DFT results

FePt3Ni4 in Immm was studied in LDA, where its magnetic moment equals 0.83 Bohr magnetons per atom. The (010) surface of Mn2TiS4 in C2/m (8.2 Å thin film) was studied in PBEsol, where its magnetic moment equals 0.99 Bohr magnetons per atom.